## trigonal HfPtS₆Zr (P3m1)
GW (G₀W₀@PBEsol) results
calculated smallest direct gap: 2.066 eV

## monoclinic K₂Li₂O₄Th (C2/m), -2.25% (001) biaxial strain
GGA-PBEsol results
remark: without LO-TO splitting
top zone-centre optical mode: 562 cm⁻¹

## Sb2GaN2As (P3m1)
GGA-PBEsol results
cell volume per atom: 18.6 Å³/atom

## monoclinic HSe₂Y (P2₁/m)
PET-OMAD-S+D3(BJ) (machine-learned potential) results
bulk modulus B: 32 GPa

## tetragonal PtSi₃Sr (I4mm)
GGA-PBEsol results
bulk modulus B: 109 GPa

## hexagonal Ag₂Cu₃Sr (P6/mmm)
vdW-DF-cx results
remark: doubtful
density of states N(E) averaged over approximately E_F ± 0.2 eV: 0.446 states/eV per atom

## monoclinic Pb₅SrTe₆ (C2/m), +3% (010) biaxial strain
r2SCAN+rVV10 results
calculated smallest direct gap: 1.322 eV

## hexagonal AgAsY (P6₃/mmc)
TPSS results
cell volume per atom: 20.9 Å³/atom

## defect chalcopyrite manganese thiogallate, +1.5% (001) biaxial strain
HSE06 results
largest single-site spin moment (m_max): 4.501 μ_B
energy difference ΔE with respect to the unstrained lattice: 1.501 meV/atom
average of the two in-plane principal stresses (tension taken as positive): 0.709 GPa

## tetragonal B₂NP (P4̄m2), +1.5% (110) biaxial strain
GW (G₀W₀@r2SCAN) results
calculated bandgap energy: 2.20 eV

## Ruddlesden-Popper Cd₂Cl₇Rb₃
GGA-PBEsol results
cell volume per atom: 29.3 Å³/atom

## In4GaP2Sb3 (R3m), -2% biaxial strain in the (0001) plane
r²SCAN results
a-axis length: 4.303 Å
lattice parameter c: 54.53 Å
theoretical density: 5.447 g/cc
mean nearest-neighbour distance: 2.607 Å
d_min(Sb–first shell): 2.645 Å
distance from Sb to its farthest first-shell neighbor: 2.828 Å